{"formula": "As2O3 (arsenic(III) oxide)", "sg": "C2", "case": "Sn(As) center, 1 in 12", "xc": "rVV10", "substitution energy E_sub [eV]": 0.7}
{"formula": "In1 Pt4", "sg": "C2/c", "case": "Zn(In) center, 1 in 6", "xc": "PBEsol", "remark": "doubtful: it relaxed to a cell whose proportions differ from the given one's by over 8%", "substitution energy E_sub [eV]": 0.3}
{"formula": "Cu2 Mg1 O3", "sg": "Pmmn", "case": "C(O) center (4-fold site), 1 in 24", "xc": "SevenNet-l3i5 (machine-learned potential)", "substitution energy E_sub [eV]": 4.8}
{"formula": "Mn3Al10", "sg": "P63/mmc", "case": "Ga substituting for Al (13-fold site), 1 in 20", "xc": "MACE-MPA-0 (machine-learned potential)", "substitution energy E_sub [eV]": 0.3}